Computed values

[r2SCAN meta-GGA] Ca3(BO3)2 (R-3c): 2p orbital population per B atom (occupied states) = 1.0, DOS-weighted average of E − E_VBM over occupied B 2p states = -4.03 eV, 2p orbital population per O atom (occupied states) = 5.1, DOS-weighted average of E − E_VBM over occupied O 2p states = -2.28 eV